| Formula | Space group | System | Theory | Minimum Cl-N distance [angstrom] | Minimum Cl-Nb distance [angstrom] | Distance from Cl to the nearest ideal N lattice site [angstrom] | Cl jump distance [angstrom] |
|---|---|---|---|---|---|---|---|
| NbN | P-6m2 | Cl migration by the interstitial mechanism, at rest Cl takes a site of N and pushes that atom out, at the highest saddle for diffusion along [001], Cl next to 3 N and 6 Nb | r2SCAN | 2.12 | 2.32 | 1.68 | 0.93 |